Calculated properties

crystal	system	theory	remark	result
wurtzite AlN with a pair of Sc atoms on Al sites at the 180° domain wall on (21$\bar{3}$0)	IDB* structure, kink-kink separation 2.5 cells, kink-mediated wall motion using the existing kinks, charge q = 0, defect at (0.333, 0.667, 0) + (-0.333, 0.333, -0.5) in nonpolar-parent fractional coordinates, areal density 1/(82 Å²) on the wall	r2SCAN on r2SCAN+rVV10 geometries	not checked against measurements	defect binding energy at the domain wall, where positive values favour binding 0.118 eV; abs(E$_{domain}$ 1 − E$_{domain}$ 2) of the defect 0.000 eV
Sc_Ga–O_N complex at the 180° domain wall lying in the (21$\bar{3}$0) plane of wurtzite GaN	IDB* structure, kink-kink separation 2.5 cells, kink-mediated wall motion using the existing kinks, charge q = +1, defect at (0.333, 0.667, 0) + (-0.333, 0.333, 0) in nonpolar-parent fractional coordinates, areal density 1/(87 Å²) on the wall	r2SCAN+rVV10	not checked against measurements; uncorrected for its images' field, which can attract the wall	defect binding energy at the domain wall, where positive values favour binding 0.290 eV; abs(E$_{domain}$ 1 − E$_{domain}$ 2) of the defect 0.000 eV
Sr dopant on the Hf site at the 180° (010) domain wall in orthorhombic Pca2_1 Hf$_{0.5}$Zr$_{0.5}$O$_{2}$	tetragonal displacement pattern kept, in-register polar layers, alternating cation planes normal to c, defect charge state -2, fractional position (0, 0, 0) in the nonpolar parent structure, one defect for every 53 Å² of wall	HSE06 on r2SCAN+rVV10 geometries	not checked against measurements; the wall slides freely from some places; the wall is held partway through a step, so it depends on the defects' spacing; uncorrected for its images' field, which can attract the wall	defect binding energy at the domain wall, where positive values favour binding 0.195 eV
Zn_Al substitutional defect at the 180° DW on (11$\bar{2}$0) in wz-AlN	armchair inversion domain boundary, charge state -1, one defect per 107 Å² of wall area	HSE06 on r2SCAN+rVV10 geometries	not checked against measurements; uncorrected for its images' field, which can attract the wall	defect binding energy at the domain wall, where positive values favour binding 0.015 eV; abs(E$_{domain}$ 1 − E$_{domain}$ 2) of the defect 0.000 eV